{"formula": "the reaction H2O* + O* → 2 OH* on Ir(100)", "xc": "RPBE//rev-vdW-DF2", "remark": "a lower minimum lies just before the saddle; the top lies below the separated reactants or products", "activation barrier from the separately adsorbed reactants [eV]": -0.05}
{"formula": "the reaction SiF* + H* → HF* + Si* on Rh(100)", "xc": "rev-vdW-DF2", "remark": "this method missed its lab check", "activation barrier from the separately adsorbed reactants [eV]": 2.14}
{"formula": "surface step RuCl2(CO)3* + Al* → RuCl(CO)3* + AlCl* on an Ru(0001) slab carrying 13.2 preadsorbed Al atoms per nm²", "case": "simulation cell of 1.59 nm² in the surface plane", "xc": "rev-vdW-DF2", "remark": "this method missed its lab check on clean surfaces' barriers; an adsorbed state may be short-lived; it may split as it lands; the surface itself rearranges; the search may have missed a lower arrangement of the layer; only an estimate, as no saddle converged", "activation barrier from the separately adsorbed reactants [eV]": 0.22}